Calculated properties

Cs2CdF4 (I4/mmm, no. 139), (001) facet, 7.4 Å thick | vdW-DF-cx (remark: doubtful: it includes the strain energy of another functional's geometry) | surface energy: 0.21 J/m2
Sc6GaAlC2 (P4/mmm, no. 123), neutral Ga_{i} defect, pure-element reservoirs, 30-atom supercell | GGA-PBEsol | defect formation energy: 1.42 eV